r2SCAN+rVV10 run on unsupported 5-cation-layer HfO2 (101) slab cleaved from the tetragonal P42/nmc phase, indexed on a 3.6 × 3.6 × 5.2 Å cell, with 1 NH3 taken up on each face per 45 Å² cell (remark: not checked against measurements; it may have no barrier to the lower form; only metastable) finished: layer-resolved ECoN averaged over both slab faces, cation layer 1 from the surface = 5.95, layer-resolved ECoN averaged over both slab faces, cation layer 2 from the surface = 6.7, layer-resolved ECoN averaged over both slab faces, cation layer 3 from the surface = 6.8
r2SCAN+rVV10 run on Pca2_1 ZrO2 (101) slab in vacuum (8 cation layers), polar axis c, 1×2 cell, with 3 × (OH⁻ added on the positive face and H⁺ added on the negative face) per 74 Å² cell (remark: not checked against measurements) finished: ECoN in cation layer 1 (numbered from the positive face of the polarization) = 5.3, ECoN in cation layer 2 (numbered from the positive face of the polarization) = 6.7, ECoN in cation layer 3 (numbered from the positive face of the polarization) = 7.1, ECoN in cation layer 4 (numbered from the positive face of the polarization) = 6.7, ECoN in cation layer 5 (numbered from the positive face of the polarization) = 6.7, ECoN in cation layer 6 (numbered from the positive face of the polarization) = 6.7
r2SCAN+rVV10 run on isolated slab with 5 metal-atom layers built from bulk P21/c Hf0.5Zr0.5O2 in the (111) orientation, Hf and Zr in alternate planes, with 4 HF taken up on each face per 49 Å² cell (remark: not checked against measurements; sensitive to the arrangement of H) finished: effective CN in cation plane 1, counted from the surface of higher vacuum energy = 6.6, effective CN in cation plane 2, counted from the surface of higher vacuum energy = 6.7, effective CN in cation plane 3, counted from the surface of higher vacuum energy = 6.7, effective CN in cation plane 4, counted from the surface of higher vacuum energy = 6.7, effective CN in cation plane 5, counted from the surface of higher vacuum energy = 6.6
r2SCAN+rVV10 run on isolated slab of 6 cation layers cut parallel to the (001) plane of β-Ga2O3 (space group C2/m), indexed on a 12.2 × 3.0 × 5.8 Å cell, at +2% biaxial strain, bare (remark: not checked against measurements) finished: layer-resolved ECoN averaged over both slab faces, cation layer 1 from the surface = 3.7, layer-resolved ECoN averaged over both slab faces, cation layer 2 from the surface = 4.5, layer-resolved ECoN averaged over both slab faces, cation layer 3 from the surface = 4.9
r2SCAN+rVV10 run on (10-10)-cut slab of B4 (wurtzite, P63mc) AlN with 6 cationic layers and vacuum on both sides, 2×1 cell, with 1 NH3 taken up on each face per 31 Å² cell (remark: not checked against measurements) finished: layer-resolved ECoN averaged over both slab faces, cation layer 1 from the surface = 3.8, layer-resolved ECoN averaged over both slab faces, cation layer 2 from the surface = 4.0, layer-resolved ECoN averaged over both slab faces, cation layer 3 from the surface = 4.0
r2SCAN+rVV10 run on free-standing rutile (P42/mnm) TiO2(101) slab with 4 cation layers, bare (remark: not checked against measurements) finished: layer-resolved ECoN averaged over both slab faces, cation layer 1 from the surface = 4.3, layer-resolved ECoN averaged over both slab faces, cation layer 2 from the surface = 5.7